Formula; Space group; Case; Functional; Result
Pb4GeSn3; #35; -; HSE; average volume per atom 36.7 Å³ per atom
CsTlO2; R3m; -; r²SCAN; ΔHf -1.06 eV per atom
ZnGa2GeN4; #121; under biaxial strain of +1.5% in the (001) plane; PET-MAD-S 1.6+D3(BJ) (machine-learned potential); average volume per atom 11.4 Å³ per atom
SnGeP2; #122; -; PET-OMAD-S (machine-learned potential); minimum optical phonon frequency ω_min at the Γ point (imaginary modes negative) 42.82 cm^-1